1. Y3Zr4 in P6_3/m, no. 176: r²SCAN interband ε2 (0.5 eV) 62, interband ε2 (0.75 eV) 49, interband ε2 (1 eV) 36, interband ε2 (1.25 eV) 32, interband ε2 (1.5 eV) 31, interband ε2 (2 eV) 22
2. Mg2Hf4CN in P-3m1: r²SCAN interband ε2 (0.5 eV) 25, interband ε2 (0.75 eV) 20, interband ε2 (1 eV) 21, interband ε2 (1.25 eV) 22, interband ε2 (1.5 eV) 22, interband ε2 (2 eV) 15